First-principles data

Compound	Space group	Case	Theory	Remark	Result
CdZn₄S₂Te₃	R3m	+1.6% equibiaxial strain in (10-10), other strain components zero	Stillinger-Weber (force field)	-	lowest optical phonon at the zone centre (negative if imaginary) 38.86 cm⁻¹
Ba2AlNbO6	Fm-3m	-	DD-RSH-CAM	-	theoretical smallest direct gap 5.675 eV
TaNi₆Sn	P4/mmm	+2% equibiaxial strain in (110), other strain components zero	PBEsol	-	density of states within about 0.2 eV of the Fermi level 0.610 states/eV per atom; energy relative to the unstrained cell 14.29 meV/atom; mean in-plane stress, positive in tension 8.839 GPa
TiTaZrAl5	P4/mmm	-	PBEsol	-	bulk modulus 121 GPa
Be3ZnSeTe3	Pm	+2% biaxial strain in the (100) plane	HISS+SOC	-	theoretical smallest direct gap 2.321 eV; energy relative to the unstrained cell 7.808 meV/atom; mean in-plane stress, positive in tension 2.696 GPa
Co₅Ni	P4/mmm	-	SevenNet-0 (machine-learned potential)	-	formation energy 0.01 eV/atom
Sr₂BiNbO₆	R-3	-	LDA	-	mean electronic relative permittivity 6.053; long-wavelength refractive index (mean over directions) 2.460; birefringence (extraordinary less ordinary index) -0.021
Nb₂TaVC₂	Cm	-	PET-OMat-S (machine-learned potential)	-	formation energy -0.50 eV/atom
HfSi₂GeO₈	Immm	-	TASK	-	electron effective mass 0.45 m_e
ZrPdAuZn	F-43m	-	MACE-MPA-0 (machine-learned potential)	-	lowest optical phonon at the zone centre (negative if imaginary) 83.62 cm⁻¹
Ti₅Mo₃	Im-3m	-	MACE-MPA-0 (machine-learned potential)	-	bulk modulus 106 GPa
FeCo3Pd2	P2/m	on the lattice of FeCo3Ni2	PET-OMat-S (machine-learned potential)	without LO-TO splitting	highest zone-center phonon 350 cm-1
MgNi₂In	P4/mmm	-	vdW-DF-cx	-	theoretical band gap 0.00 eV
TaCo	Pm-3m	keeping the VCo lattice	optB86b-vdW	without LO-TO splitting	highest zone-center phonon 239 cm-1
RbAgC2	P4/mmm	-	AM05	-	lowest optical phonon at the zone centre (negative if imaginary) 41.33 cm⁻¹; mean electronic relative permittivity 3.212; long-wavelength refractive index (mean over directions) 1.792; birefringence (extraordinary less ordinary index) 0.490
BaSr₃SnGe₃	Pmm2	-	r2SCAN	-	lowest optical phonon at the zone centre (negative if imaginary) 42.07 cm⁻¹
Ba₂SrRuSe₆	I4/m	-	r2SCAN	-	density of states within about 0.2 eV of the Fermi level 0.462 states/eV per atom; spin polarisation near the Fermi level -60.07 %; largest spin moment on one atom 0.945 μB
Cs₃BS₃	P6₃/m	-	r2SCAN	-	density 2.310 g/cm³; mean distance to the nearest neighbour 2.547 Å; lattice constant a 12.86 Å; lattice constant c 5.076 Å; mean distance from S to its nearest neighbour 1.839 Å
Cd3Zn4Se7	R3m	+2% biaxial strain in the (0001) plane, other dimensions held	PBEsol	-	lowest optical phonon at the zone centre (negative if imaginary) 22.53 cm⁻¹
InGa3Sb4	P-4m2	-	PBEsol+D3(BJ)	without LO-TO splitting	highest zone-center phonon 223 cm-1
Ta2RhRu	P4/mmm	-	HSE06	-	theoretical band gap 0.00 eV
BaAlIn₃	I4mm	-	WC	-	volume 27.4 Å³/atom
TaNb₃TiN₅	P3m1	-	WC	-	density of states within about 0.2 eV of the Fermi level 0.305 states/eV per atom
Na₂GaAlO₄	I-4	-	PET-MAD-S 1.6 (machine-learned potential)	-	shear modulus (Hill average) 36.23 GPa; Young's modulus (Hill average) 94.32 GPa; elastic constant C11 162.3 GPa; elastic constant C12 46.38 GPa; elastic constant C13 71.08 GPa; elastic constant C33 72.62 GPa